Simulation summary

Y<sub>6</sub>SbP<sub>3</sub>S<sub>2</sub> (space group C2/m, monoclinic); r2SCAN; heat of formation: -1.95 eV atom⁻¹
Mn<sub>2</sub>LaC<sub>3</sub> (space group Cmcm, orthorhombic); r2SCAN; heat of formation: -0.09 eV atom⁻¹